quartz (SiO2) (P3221), B substituting for Si adjacent to S substituting for O, charge 0, C1 symmetry / PBEsol at r2SCAN's lattice / average distance between the defect B atom and 3 neighboring O atoms 1.408 Å